Simulation summary

crystal & system & functional & remark & distance of closest approach r$_{0}$ at E = 1000 eV [Å] & distance of closest approach r$_{0}$ at E = 3000 eV [Å] \\
\hline
isolated system of one neutral hydrogen atom and one neutral gallium atom & lowest state found, head-on (180° c.m. scattering), c.m. energies & scalar-relativistic MP2 & not checked against measurements & 0.1628 & 0.0828 \\